Crystal; Space group; Functional; Cell volume per atom [A^3/atom]
tungsten trisulphide; Im-3; DFT (r2SCAN); 19.1
ThCu3Gd11SrO24; P1; hybrid DFT (HSE06); 14.0